Computed values

When ordered MgTe0.5Se0.5 [P3m1] is calculated with r2SCAN+rVV10, the √⟨u²⟩ per Cartesian component for Mg at 0 K is 0.063 angstrom, the √⟨u²⟩ per Cartesian component for Te at 0 K is 0.044 angstrom and the √⟨u²⟩ per Cartesian component for Se at 0 K is 0.047 angstrom. We ran DFT-r2SCAN on usovite (Ba2CaMgAl2F14) and found that its √⟨u²⟩ per Cartesian component for Ba at 0 K is 0.039 angstrom, its √⟨u²⟩ per Cartesian component for Ca at 0 K is 0.048 angstrom, its √⟨u²⟩ per Cartesian component for Mg at 0 K is 0.050 angstrom, its √⟨u²⟩ per Cartesian component for Al at 0 K is 0.045 angstrom and its √⟨u²⟩ per Cartesian component for F at 0 K is 0.062 angstrom.